dimerized Si$_{0.5}$Ge$_{0.5}$(100)-(2×1) with all dimer atoms singly capped by hydrogen, etch step Cl2(g) → Cl (on a further Ge) + Cl (on a further Si), with the surface's Ge-Si parted (the first reaction of Cl2 near the Si-Ge dimer bond of (*GeH)(*Si)2SiH), at a site with one Si that starts bonded to H at 1.49, Si at 2.35, Si at 2.36 and Ge at 2.46 Å, 1.22 nm² cell
functional: transition-state theory on RPBE//r2SCAN+rVV10
remark: r2SCAN+rVV10 missed its lab check on barriers; a lower path may exist; another bond may react more easily; one random arrangement of the alloy
log10 of the rate of crossing the barrier in s⁻¹ (from the gas at 1 Torr, per free site, 25 °C): -5.9
log10 of the rate of crossing the barrier in s⁻¹ (from the gas at 1 Torr, per free site, 250 °C): -2.4
log10 of the rate of crossing the barrier in s⁻¹ (from the gas at 1 Torr, per free site, 600 °C): -0.4

α-cristobalite SiO$_2$(101) at a surface fluorine density of 4.9 nm⁻², ligand transfer F* + BI3 → I* + BFI2, which hands I to a top Si atom (originally bonded to 3 O and 1 F), 1.63 nm² cell
functional: transition-state theory on ωB97M-V//r2SCAN+rVV10 with a CCSD(T) cluster correction
remark: r2SCAN+rVV10 missed its lab check on barriers
log10 of the rate of crossing the barrier in s⁻¹ (from the gas at 1 Torr, per free site, 150 °C): -15.4
log10 of the rate of crossing the barrier in s⁻¹ (from the gas at 1 Torr, per free site, 250 °C): -12.4
log10 of the rate of crossing the barrier in s⁻¹ (from the gas at 1 Torr, per free site, 350 °C): -10.4
log10 of the rate constant of crossing the barrier in s⁻¹ (from the adsorbed state, 150 °C): -7.4
log10 of the rate constant of crossing the barrier in s⁻¹ (from the adsorbed state, 250 °C): -3.7
log10 of the rate constant of crossing the barrier in s⁻¹ (from the adsorbed state, 350 °C): -1.2